We ran DFT-PBEsol on Ba7SrPb2Te10 (space group Amm2) (remark: doubtful: the cell and its end members may not have kept one structure) and found that its mixing enthalpy with respect to I4/mmm Sr4PbTe5 and I4/mmm Ba4PbTe5 is 6.391 meV/atom.